* RuAl(110) (clean surface), surface Al atom (bonded to 6 Ru and Al, and to F of the adsorbate; 0.2 Å above the adsorbate-free surface's top heavy atom; one of 2 alike) beside intact adsorbed WF6, surface coverage 1.00 nm⁻²: RPBE ΔSCF on r2SCAN+rVV10 geometries (remark: its lab check passed, but had no case like this; partly dissociated, with a bond stretched by over 18%; its calibration, in a metal, may not carry over; at best metastable, as a reacted form is lower) core-level Al 2p3/2 binding energy (from the Fermi level, calibrated to one measured line) 72.48 eV
* wet-etch step in which H3PO4 in water breaks the Si-N bond of the SiCN cluster model Si(OH)3-N(CH3)2, microsolvated by 3 extra waters, 1 mol/L etchant, associative route: r2SCAN-D4/SMD//B3LYP-D4 (remark: this method missed its lab check; ωB97M-V's Si-N barriers are far below those from measured etch rates) Gibbs energy barrier at 25 °C (largest rise from the reactants or any minimum reached first) 27.4 kJ/mol, log10 of the Eyring rate per bond in s⁻¹ (25 °C, 1 mol/L of etchant) 8.0
* LuNi2Ge2 [I4/mmm]: PBEsol + Boltzmann transport (remark: the same calculation in r2SCAN missed its lab check) phonon-limited resistivity at 673 K (along a) 66.4 μΩ cm, phonon-limited resistivity at 673 K (along c) 33.8 μΩ cm, phonon-limited resistivity at 673 K (averaged over directions) 50.2 μΩ cm
* gaseous SiMe3Cl⁺, doublet, cation of: chlorotrimethylsilane: ωB97X-D3(BJ) zero-point energy 3.000 eV
* hydroxylated α-cristobalite SiO2(101) with 4.9 single silanols per nm², reaction O-TaCl4* + Si2H6 → O-TaHCl3* + SiH2(SiH3)Cl (ligand swap with a co-reactant; following O-H* + TaCl5 → O-TaCl4* + HCl; the grafted Ta is bonded to one O and one OH of the surface), A = 1.63 nm² per surface cell: HSE06-D3(BJ)//r2SCAN+rVV10 (remark: not checked against measurements) activation barrier (from the adsorbed state) 1.02 eV, transition-state energy (relative to the separated reactants) 0.41 eV, reverse barrier (from the adsorbed products) 0.39 eV, overall barrier (largest rise from any state to a later one, desorption included) 1.12 eV
* Al(C2H5)2I on the Al/Sc-terminated (111) surface of Al3Sc: optB88-vdW//rev-vdW-DF2 (remark: the same calculation in rev-vdW-DF2 missed its lab check; an adsorbate has partly split; some starts fell apart, so it may be short-lived) adsorption energy (negative if bound) -2.03 eV, formation energy (against Al(s), CH4(g), HI(g) and H2(g)) -0.41 eV
* added Mg atom in a-AlN, total charge +2, sample mean over the set of cells: DD-PBE0 on r2SCAN geometries (remark: not checked against measurements; a learned potential made the glass) barrier to migrate 10 Å from its lowest site 2.76 eV
* cation–anion codoped Pca2₁ Hf0.5Zr0.5O2 (Ta on 6.25% of cation sites, N on 3.12% of anion sites), unstressed, disorder represented by a single Hf15Zr15Ta2O62N2 quasirandom cell: r2SCAN+rVV10 mean Bader charge of Ta 2.95 e, mean Bader charge of Hf 2.73 e, mean Bader charge of Zr 2.68 e, mean Bader charge of O -1.35 e, mean Bader charge of N -1.64 e
* Ti(NH3)Cl4* → Ti(NH3)Cl3* + Cl* on N/Ti-terminated TiN(100): harmonic transition-state theory on rev-vdW-DF2 (remark: this method missed its lab check on barriers) log10 of the forward rate constant in s⁻¹ (200 °C) 2.1, log10 of the forward rate constant in s⁻¹ (300 °C) 4.0, log10 of the forward rate constant in s⁻¹ (400 °C) 5.2
* a-In-Ga-O (cation ratio In:Ga = 2:1), O atom (bonded to 2 In and 1 Ga; 3.82 Å from the defect) at interstitial H (charge -1; as a hydroxyl; nearest metals Ga at 2.4 Å, In at 2.6 Å, In at 2.6 Å, Ga at 2.8 Å and In at 2.9 Å): r²SCAN (remark: such values missed their lab check; a learned potential made the glass; metals trap two of the electrons, and in HSE06 such forms are almost never as stable as charge +1) quadrupole coupling C_Q of ¹⁷O 4.42 MHz, field-gradient asymmetry η 0.76
* Pd2Si [P-62m], free-standing 0.32 nm thick (11-20) film, 5 atomic layers, unlike faces with the top one Pd-terminated and cut 0.44 Å above the next Pd layer, 300 K, current along [0001]: r²SCAN (remark: not checked against measurements) ballistic conductance per width 1.89 G₀/nm, ballistic conductance per cross-sectional area 0.451 ×10¹⁵ S/m², ratio to the bulk's ballistic conductance per area 0.962, ratio to the bulk's conductivity (at the same constant relaxation time) 0.508
* O vacancy (V_O) in an MIM stack of amorphous HfO2 with Pt(111) electrodes, interface 2, a-HfO2 side, 7.9 Å from the electrode's surface plane, site bonded to 3 Hf, 9.9×10¹³ /cm²: HSE06 (remark: one site in one model; includes a wider rearrangement of the stack; a lone defect's would differ; run without spin; not checked against measurements) formation energy at the electrode's Fermi level (against O2 molecules) 3.40 eV, scavenging energy to move this site's O into the electrode (negative if favourable) (between the electrode's inner atoms) 4.36 eV, energy to move this site's O to the nearer interface (negative if favourable) 2.21 eV
* gas-phase dissociative ionization e⁻ + ZnEt2(AsH3) → ZnEt(AsH3) + C2H5⁺ + 2 e⁻: B2GP-PLYP-D3(BJ)//ωB97X-D3(BJ) (remark: not checked against measurements) thermochemical threshold energy at 0 K 10.88 eV
* Mo(110) surface covered by half a monolayer of oxygen on triply coordinated sites in a (2×1) pattern, reaction aniline → C6H6N* + H* (by C-H scission, on the surface's metal atoms), A = 1.12 nm² per cell: r2SCAN+rVV10 C-H distance at the transition state (a bond that the reaction breaks) 1.58 Å, lower bound on the transition state's imaginary frequency 510 cm-1
* gas-phase reaction WOBr3 → WBr3 + O: a collision-limit estimate on ωB97M(2)//PBE0-D3(BJ) with Lindemann falloff (remark: not checked against measurements) log10 of an upper bound on the rate constant in s⁻¹ (300 °C, in 100 Pa of N2) -46.8
* substitutional ytterbium at the Hf site in the 180° polarization domain wall lying on (010) in Pca2_1 Hf0.5Zr0.5O2, for a defect in the -1 charge state at (0, 0, 0) of the nonpolar parent cell, one per 53 Å² of wall, cation layers alternating along c, tetragonal distortion inverted, polar layers in registry, Pbca-like wall advancing as O moves through the cation plane: HSE06 on r2SCAN+rVV10 geometries (remark: not checked against measurements; uncorrected for its images' field, which can attract the wall) barrier for the wall to step through the defect (easier direction) 0.966 eV, barrier for the wall to step through the defect (harder direction) 0.985 eV, highest overall climb for the wall to pass the defect (easier direction) 0.966 eV, highest overall climb for the wall to pass the defect (harder direction) 0.985 eV